Simulation summary

Q: What does r²SCAN give for a (210) slab of NaCl-type NaH (terminated by a half layer of NaH over NaH)?
A: The surface energy is 0.41 J/m².

Task: estimate the r2SCAN+rVV10 result for the (100) surface of Ag2HgSnSe4 [Pmn21] (ending in Ag (out of AgSe) over Se (out of AgSe) and HgSnSe2).
Answer: surface energy 0.45 J/m²

Q: What does r²SCAN give for a (01-11) slab of Hf2N2S [No. 164] (terminated by N over Hf)?
A: The surface energy is 1.15 J/m².

Task: estimate the r²SCAN result for a (10-1) slab of Lu6Ge4O17 [No. 13] (terminated by O (out of LuO3) over O, Ge, Lu, 2 O, LuO2 (out of LuO3) and LuO).
Answer: surface energy 1.32 J/m²

Task: estimate the r²SCAN result for a (100) slab of PdSi2 [No. 64] (terminated by a half layer of Si over Pd).
Answer: surface energy 1.10 J/m²

Task: estimate the r²SCAN result for a (110) slab of Co4Ni [No. 87] (terminated by a half layer of Ni over Co).
Answer: surface energy 2.76 J/m²

Task: estimate the r2SCAN+U result for a (010) slab of Ni2V2O7 [No. 12] (terminated by Ni over 2 O).
Answer: surface energy 0.70 J/m²

Task: estimate the r²SCAN result for the (100) surface of RbCuCl3 [C2/c] (ending in RbCl over Cl).
Answer: surface energy 0.14 J/m²

Q: What does r2SCAN+U give for the (100) surface of Sr2FeO3F [P4/nmm] (ending in Sr2FeO3F over Sr2FeO3F)?
A: The surface energy is 0.92 J/m².

Q: What does r2SCAN+U give for the (112) surface of orthorhombic CrVO4 [Cmcm] (ending in half a plane of O over half a plane of O and O)?
A: The surface energy is 1.08 J/m².

Q: What does r²SCAN give for a (100) slab of Ba2Si [No. 62] (terminated by Ba over Ba and 2 Si) (remark: The ionisation energy lies outside the usual range, so it may be wrong)?
A: The surface energy is 0.52 J/m².

Q: What does r²SCAN give for a (010) slab of monoclinic Ga2Se3 (terminated by Se over GaSe)?
A: The surface energy is 0.38 J/m².